C5 N4 (space group R3c, no. 161) (at 0.5 GPa) was studied in HSE06+D3, where its lowest zone-center optical phonon frequency (negative if imaginary) equals 53.89 1/cm.

H6 Pd1 Rb2 (space group Fm-3m, no. 225) was studied in MS1, where its average electron effective mass equals 0.74 mₑ.